InGaAlSb3 [Imm2], -0.5% uniaxial strain along [001] / PBE+D3 / strain energy 0.122 meV/atom / stress along the uniaxial loading direction (positive for tension) -0.237 GPa
GeSi9 [R3m] / GGA-PBE / cell volume per atom 20.7 Å³ per atom